Computed values

| crystal | symmetry | case | functional | remark | average electron effective mass [m₀] |
|---|---|---|---|---|---|
| InS | R-3m | free-standing 2D crystal, 4 layers | rVV10 | - | 0.18 |
| KCdFCl2 | P21/m | - | PBEsol+D3 | - | 0.50 |
| ordered TlAl0.5Ga0.5Se2 | I-42m | - | HSE06 | - | 0.30 |
| N2S3Cl2 | P21 | - | LDA | - | 1.42 |
| CsRbH2Cl4 | I422 | - | HISS+SOC | - | 0.44 |
| Ag2NaCl3 | I4/mmm | - | r²SCAN | - | 0.33 |
| Tl2HfSe3 | P21/m | - | r²SCAN | - | 0.61 |
| Sr2Ta2O7 | C2/m | - | PBEsol | - | 2.03 |
| Sn2RbKS3 | R-3m | - | LDA | - | 0.22 |
| Cu2GeSSe2 | Cmc21 | - | BLYP | doubtful: the gap is so narrow that the bands may be inverted | 0.07 |
| MgLaNO | Pmc21 | - | r²SCAN | - | 0.38 |
| Y2Zr2O7 | C2/m | - | PBEsol | - | 0.50 |
| HfTeSe4 | P2/m | free-standing 2D crystal, 4 layers | LAK | - | 0.17 |
| ordered Mg0.75Zn0.25S0.75Te0.25 | Pm | - | HLE17 | - | 0.28 |
| ordered Cs0.5K0.25Rb0.25Mg0.5Cd0.5Sb | Fmm2 | - | HSE06 | - | 0.17 |
| ScSe2 | P-1 | free-standing 2D crystal, 1 layer | HSE06+D3 | - | 0.82 |
| BiLuO4 | P21/c | - | PBEsol | - | 0.25 |
| Ga6Cu2AsP3Te4 | Fmm2 | - | PBEsol | doubtful: the gap is so narrow that the bands may be inverted | 0.17 |
| BaSr3Sn2Te6 | P1 | - | SOGGA | doubtful | 0.22 |
| Sn4Ge4SeS3Te4 | Cm | - | r2SCAN+rVV10 | - | 0.29 |
| Sr2Pb4I11Br | Pm | - | rVV10 | - | 0.34 |
| Ge2PtS2Te2 | C2/m | - | r2SCAN+D3(BJ) | doubtful: the gap is so narrow that the bands may be inverted | 0.15 |
| MoZnO4 | C2/c | - | vdW-DF2 | - | 4.24 |
| MnMg2I6 | P-31m | - | r2SCAN+rVV10 | doubtful | 1.36 |